GGA-PBEsol predicts that S on the Bi site in Tl$_2$SbBi (P4/mmm) (1-in-8 replacement) has a substitutional energy of 0.23 eV. PW91 predicts that Fe substituting for Al in InAlN2 (P3m1) (under +1.6% of biaxial strain in the (0001) plane (on the ordered crystal's own axes), 1 in 9) (remark: doubtful: it includes the strain energy of another functional's geometry) has a substitutional energy of 3.21 eV. r2SCAN meta-GGA gives Sr on the Ba site in BaZnOS (Cmcm) (1-in-8 replacement) a substitutional energy of 0.17 eV. GGA-PBE predicts that vanadium on the Nb site in NbSi$_2$ (P3$_1$12) (1-in-9 replacement) (remark: doubtful: it includes the strain energy of another functional's geometry) has a substitutional energy of 0.47 eV. vdW-DF-cx predicts that F substituting for O (5-fold site) in CaIrO3 (Cmcm) (1 in 18) (remark: doubtful: it includes the strain energy of another functional's geometry) has a substitutional energy of -0.39 eV. r²SCAN+D4 gives O substituting for N (site 1 of 2) in β-Si3N4 (P63/m) (1 in 16) (remark: doubtful: it includes the strain energy of another functional's geometry) a substitutional energy of 1.69 eV. GGA-PBE predicts that Ge substituting for Al (next to 10 Al and 2 Mo) in MoAl5 (C2/c) (1 in 30) has a substitutional energy of 0.74 eV. MACE-MPA-0+D3(BJ) (machine-learned potential) gives vanadium on the Ti site in TiSnSe$_4$ (P3m1) (1-in-4 replacement) a substitutional energy of 1.49 eV. SCAN predicts that N on the Ge site in ordered Ge$_{0.125}$Si$_{0.875}$ (R3m) (1-in-4 replacement) (remark: doubtful: it includes the strain energy of another functional's geometry) has a substitutional energy of 1.45 eV. GGA-PBEsol gives vanadium on the Ti site in HfZrTi$_2$Si$_8$ (Cm) (1-in-4 replacement) a substitutional energy of 1.05 eV. GGA-PBE predicts that Bi on the Mg site in ordered Mg$_2$Si$_{0.25}$Ge$_{0.75}$ (Pm$\bar{3}$m) (1-in-16 replacement) (remark: doubtful) has a substitutional energy of 1.61 eV. PET-OMat-S (machine-learned potential) predicts that W on the Hf site in HfZr$_3$C$_3$N (R3m) (1-in-4 replacement) has a substitutional energy of 3.01 eV. BLYP predicts that P on the Se site in a sheet of HfSeTe (1-in-12 replacement) (remark: doubtful: it includes the strain energy of another functional's geometry) has a substitutional energy of 1.10 eV. GGA-PBEsol predicts that P on the Si site in 2H-SiC (1-in-18 doping, with -0.75% equibiaxial strain parallel to (0001)) has a substitutional energy of 2.18 eV. PET-OMAD-S (machine-learned potential) gives Mg on the Li site in Nowotny–Juza LiZnN (1-in-16 replacement) a substitutional energy of 0.60 eV. MACE-MPA-0 (machine-learned potential) predicts that Al on the Si site (8-fold site) in CsEuSi$_4$ (Pmmm) (1-in-16 replacement) has a substitutional energy of 0.38 eV. GGA-PBE predicts that Pb substituting for In (site 2 of 3) in In3Al2P4As (Cm) (1 in 9) (remark: doubtful: it includes the strain energy of another functional's geometry) has a substitutional energy of 1.47 eV. MACE-MPA-0 (machine-learned potential) gives Pb substituting for Ga in In3GaAs4 (P-43m) (1 in 4) a substitutional energy of 1.06 eV. AM05 predicts that Mg on the Al site in InAlO$_3$ (P6$_3$/mmc) (1-in-6 replacement) (remark: doubtful: it includes the strain energy of another functional's geometry) has a substitutional energy of 2.54 eV. r2SCAN meta-GGA gives Au on the Sn site (site 2 of 2) in Pb$_2$Sn$_4$Se$_3$Te$_3$ (P2/m) (1-in-8 replacement) (remark: doubtful: the cells may differ in a second way, such as a distortion that only some of them made, so their differences needn't come from the stated change) a substitutional energy of 1.01 eV. PET-OMAD-S (machine-learned potential) predicts that Zn on the Cd site in Li$_2$CdGeSe$_4$ (I$\bar{4}$2m) (1-in-5 replacement) has a substitutional energy of -0.08 eV. GGA-PBEsol gives Te substituting for Sb in zinc-blende GaSb (F-43m) (1 in 16) (remark: doubtful) a substitutional energy of 0.31 eV. DFT-LDA predicts that S on the F site in tetragonal MgF$_2$ (1-in-16 replacement) (remark: doubtful: it includes the strain energy of another functional's geometry) has a substitutional energy of 7.14 eV. PET-OMat-S (machine-learned potential) gives Sb on the Se site in TaNbSe$_2$Te$_2$ (P$\bar{6}$m2) (1-in-8 replacement) (remark: doubtful: it includes the strain energy of another functional's geometry) a substitutional energy of 1.73 eV. MACE-MPA-0 (machine-learned potential) predicts that Si on the As site (site 2 of 6) in GaAl$_5$As$_6$ (Cm) (1-in-18 replacement) has a substitutional energy of 1.59 eV. revPBE gives Si on the Sb site in NaCl-type SnSb (1-in-16 replacement) (remark: doubtful: it includes the strain energy of another functional's geometry) a substitutional energy of 1.00 eV. GGA-PBEsol predicts that Co substituting for Ru in Ru (Fm-3m) (1 in 27) (remark: doubtful: it includes the strain energy of another functional's geometry) has a substitutional energy of 0.28 eV. SevenNet-l3i5 (machine-learned potential) predicts that Ge on the B site in In$_2$BPAs$_2$ (I$\bar{4}$m2) (1-in-5 replacement) has a substitutional energy of -1.52 eV. GGA-PBEsol gives W on the Ta site in Ta$_2$NbGe$_6$ (C222) (1-in-8 replacement) (remark: doubtful: it includes the strain energy of another functional's geometry) a substitutional energy of 1.08 eV. r2SCAN meta-GGA gives Si substituting for B (site 1 of 4) in B12AsP (R3m) (1 in 48) a substitutional energy of 4.14 eV. GGA-PBEsol gives Te substituting for Bi in CaCdBiF (P4/nmm) (1 in 8) a substitutional energy of -0.23 eV. MACE-MPA-0 (machine-learned potential) gives O substituting for Br in Li4Br3Cl (Pm-3m) (1 in 12) a substitutional energy of 1.02 eV.